Computed values

[r2SCAN] cubic intermetallic HfWZn₄ in F4̄3m: unscreened plasma energy of free electrons = 2.70 eV, lowest plasmon = 16.70 eV, sunlight absorbed by an opaque piece = 47 %, daylight through a 10 nm film = 25 %, mean interband ε2 from 800 to 2500 nm = 42
[r2SCAN] tetragonal intermetallic Hf₃Zn₂Al in P4/mmm: unscreened plasma energy of free electrons = 3.81 eV, least unscreened plasma energy over polarisations = 2.57 eV, lowest plasmon = 16.47 eV, plasmonic quality −ε1/ε2 at 633 nm = 0.03, sunlight absorbed by an opaque piece = 42 %, daylight through a 10 nm film = 24 %
[r2SCAN] orthorhombic intermetallic Pt₃Bi₂ in Ibam: unscreened plasma energy of free electrons = 3.88 eV, least unscreened plasma energy over polarisations = 3.44 eV, lowest plasmon = 13.72 eV, plasmonic quality −ε1/ε2 at 633 nm = 0.22, sunlight absorbed by an opaque piece = 38 %, daylight through a 10 nm film = 25 %
[r2SCAN] tetragonal La₂Ir₄As₃P in P4̄m2: unscreened plasma energy of free electrons = 3.38 eV, least unscreened plasma energy over polarisations = 2.69 eV, lowest plasmon = 17.83 eV, sunlight absorbed by an opaque piece = 51 %, daylight through a 10 nm film = 29 %, width of hyperbolic range = 0.00 eV
[r2SCAN] hexagonal copper arsenide Cu₅As in P6̄2m: unscreened plasma energy of free electrons = 6.07 eV, least unscreened plasma energy over polarisations = 5.64 eV, lowest plasmon = 16.36 eV, plasmonic quality −ε1/ε2 at 633 nm = 0.40, sunlight absorbed by an opaque piece = 35 %, daylight through a 10 nm film = 21 %
[r2SCAN] tetragonal intermetallic SrMg₂RhZn in P4/mmm: unscreened plasma energy of free electrons = 4.59 eV, least unscreened plasma energy over polarisations = 4.53 eV, lowest plasmon = 10.85 eV, sunlight absorbed by an opaque piece = 52 %, daylight through a 10 nm film = 36 %, width of hyperbolic range = 0.00 eV
[r2SCAN] hexagonal mercury thallium antimonide Hg₂Tl₆Sb in P6̄2m: unscreened plasma energy of free electrons = 4.03 eV, least unscreened plasma energy over polarisations = 3.51 eV, lowest plasmon = 10.11 eV, plasmonic quality −ε1/ε2 at 633 nm = 0.15, sunlight absorbed by an opaque piece = 33 %, daylight through a 10 nm film = 16 %
[r2SCAN] orthorhombic intermetallic La₅Ir₂Pt₂ in Cmce: unscreened plasma energy of free electrons = 2.27 eV, least unscreened plasma energy over polarisations = 1.66 eV, lowest plasmon = 11.39 eV, plasmonic quality −ε1/ε2 at 633 nm = 0.13, sunlight absorbed by an opaque piece = 42 %, daylight through a 10 nm film = 27 %
[r2SCAN] orthorhombic intermetallic Sr₂Ag₃ in Immm: unscreened plasma energy of free electrons = 4.35 eV, least unscreened plasma energy over polarisations = 3.46 eV, lowest plasmon = 4.19 eV, width of clear window above plasmon = 0.00 eV, plasmonic quality −ε1/ε2 at 633 nm = 1.2, sunlight absorbed by an opaque piece = 30 %
[r2SCAN] LaCu2AlGe in P4/nmm: unscreened plasma energy of free electrons = 4.80 eV, least unscreened plasma energy over polarisations = 4.39 eV, lowest plasmon = 14.37 eV, sunlight absorbed by an opaque piece = 43 %, daylight through a 10 nm film = 30 %, width of hyperbolic range = 0.00 eV
[r2SCAN] triclinic intermetallic Rh₂PdAl₈ in P1̄: unscreened plasma energy of free electrons = 4.88 eV, least unscreened plasma energy over polarisations = 3.78 eV, lowest plasmon = 18.10 eV, plasmonic quality −ε1/ε2 at 633 nm = 0.11, sunlight absorbed by an opaque piece = 40 %, daylight through a 10 nm film = 28 %
[r2SCAN] orthorhombic aluminum silicide Al₅Si in Cmmm: unscreened plasma energy of free electrons = 11.10 eV, least unscreened plasma energy over polarisations = 10.81 eV, plasmonic quality −ε1/ε2 at 633 nm = 1.2, sunlight absorbed by an opaque piece = 10 %, daylight through a 10 nm film = 6 %, width of hyperbolic range = 0.00 eV
[r2SCAN] tetragonal intermetallic Pd₉Zn₂Bi in P4/mmm: unscreened plasma energy of free electrons = 3.72 eV, least unscreened plasma energy over polarisations = 3.54 eV, plasmonic quality −ε1/ε2 at 633 nm = 0.33, sunlight absorbed by an opaque piece = 35 %, daylight through a 10 nm film = 18 %, width of hyperbolic range = 0.00 eV
[r2SCAN] monoclinic intermetallic WNi₂Pt₆ in C2/m: unscreened plasma energy of free electrons = 3.54 eV, least unscreened plasma energy over polarisations = 3.20 eV, plasmonic quality −ε1/ε2 at 633 nm = 0.34, sunlight absorbed by an opaque piece = 29 %, daylight through a 10 nm film = 12 %, width of hyperbolic range = 0.00 eV
[r2SCAN+rVV10] rhombohedral Sc₂SeBr₂ in R3̄m: unscreened plasma energy of free electrons = 3.13 eV, least unscreened plasma energy over polarisations = 0.33 eV, lowest plasmon = 2.47 eV, width of clear window above plasmon = 2.14 eV, plasmonic quality −ε1/ε2 at 633 nm = 0.13, sunlight absorbed by an opaque piece = 50 %
[r2SCAN+rVV10] La6PSe3S2 in C2/m: unscreened plasma energy of free electrons = 3.77 eV, least unscreened plasma energy over polarisations = 3.08 eV, lowest plasmon = 2.00 eV, width of clear window above plasmon = 0.00 eV, plasmonic quality −ε1/ε2 at 633 nm = 0.19, sunlight absorbed by an opaque piece = 48 %